tetragonal Sr₂HfSnO₆ in P4/m / DFT (PBE) (remark: doubtful: it includes the strain energy of another functional's geometry) / ΔEf -2.80 eV per atom